First-principles data

WC gives perovskite ZnKF3 (space group Pm-3m, no. 221) ((110) plane strained biaxially by +1.2%) an E_strain of 1.123 meV atom⁻¹ and an average in-plane stress (tensile positive) of 1.540 GPa.
PET-OMat-S (machine-learned potential) predicts that LiNbO3-type ZnGeO3 (space group R3c) (-2.4% biaxial strain in the (11-20) plane) has an E_strain of 12.36 meV atom⁻¹ and an average in-plane stress (tensile positive) of -8.822 GPa.
PET-OMat-S (machine-learned potential) gives orthorhombic Mg3MnO4 (magnesium manganese oxide) (space group Pmmm, no. 47) ((010) plane strained biaxially by +0.8%) an E_strain of 1.090 meV atom⁻¹ and an average in-plane stress (tensile positive) of 2.073 GPa.
DFT-r2SCAN gives hexagonal Sc-Au-Al compound ScAuAl (space group P-62c, no. 190) ((10-10) plane strained biaxially by -1.6%) (remark: doubtful: the k-mesh, or the interpolation on it, may be too coarse) an E_strain of 5.625 meV atom⁻¹.
PET-OMAD-S (machine-learned potential) gives cubic Sr (space group Im-3m, no. 229) ((111) plane strained biaxially by -1.5%) an E_strain of 2.245 meV atom⁻¹ and an average in-plane stress (tensile positive) of -0.492 GPa.
DFT-PBEsol gives orthorhombic SrMgSi (strontium magnesium silicide) (space group Pnma, no. 62) (-2% [100] uniaxial strain) an E_strain of 2.993 meV atom⁻¹ and a tension-positive uniaxial stress of -1.924 GPa.
PET-OMat-S (machine-learned potential) predicts that orthorhombic Ti-Cu-Al compound Ti2CuAl (space group Pmmm, no. 47) ((001) plane strained biaxially by -1.5%) has an E_strain of 2.512 meV atom⁻¹ and an average in-plane stress (tensile positive) of -1.524 GPa.
DFT-PBEsol predicts that orthorhombic ordered Cd0.5Zn0.5Se0.875Te0.125 (space group Pmm2, no. 25) (applied [001]–[100] shear of +3%) has an E_strain of 2.006 meV atom⁻¹ and a τ_shear of 0.821 GPa.
MACE-MPA-0 (machine-learned potential) predicts that monoclinic In-Sn compound In5Sn2 (space group C2/m, no. 12) (+1% [100] uniaxial strain) has an E_strain of 0.065 meV atom⁻¹ and a tension-positive uniaxial stress of 0.065 GPa.
PET-OMAD-S (machine-learned potential) predicts that SrIr2B2 (space group Fddd) (+1.5% biaxial strain in the (001) plane) has an E_strain of 4.868 meV atom⁻¹ and an average in-plane stress (tensile positive) of 2.785 GPa.
TM gives wurtzite InAs (applied [0001]–[1-100] shear of +4.5%) an E_strain of 3.422 meV atom⁻¹ and a τ_shear of 0.878 GPa.
SevenNet-l3i5 (machine-learned potential) gives tetragonal Sc-Nb-Fe compound ScNb4Fe5 (space group P4/mmm, no. 123) (-1.2% [100] uniaxial strain) an E_strain of 0.763 meV atom⁻¹ and a tension-positive uniaxial stress of -1.388 GPa.